DFT results

According to DFT-r2SCAN, hexagonal CaCuP [P-6m2, No. 187] has an average Bader volume of Ca of 13.4 Å3, an average Bader volume of Cu of 16.9 Å3 and an average Bader volume of P of 25.2 Å3.
At the DFT-r2SCAN level, Li6PaO6 [R-3m] shows an absorption cross section per unit volume of a small sphere in water from 400 to 700 nm of 8.0 μm²/μm³ and an absorption cross section per unit volume of a small sphere in water from 700 to 1350 nm of 8.5 μm²/μm³.
At the DFT-r2SCAN level, rhombohedral Y4Rh3 [R-3m, No. 166] shows an average Bader volume of Y of 16.6 Å3 and an average Bader volume of Rh of 30.4 Å3.
According to DFT-r2SCAN, cubic NbNi5 [F-43m, No. 216] has a Nb 4d PDOS per atom integrated over occupied states of 4.4, an occupied Nb 4d band centre relative to EF of -3.00 eV, a Ni 3d PDOS per atom integrated over occupied states of 8.8 and an occupied Ni 3d band centre relative to EF of -2.10 eV.